With PBEsol, we obtain for the (001) surface of Co8Au [I4/mmm] (3.5 Å film) a total magnetic moment per atom of 1.62 μB/atom.